Simulation summary

crystal & space group & functional & remark & mixing energy relative to LaPdAs and SrPdAs in the P63/mmc structure [meV per atom] \\
\hline
Pd$_{2}$LaSrAs$_{2}$ & Imm2, No. 44 & r2SCAN & doubtful & -10.28 \\
SrLa3Pd4As4 & C2/m & vdW-DF & doubtful: it includes the strain energy of another functional's geometry & -14.35 \\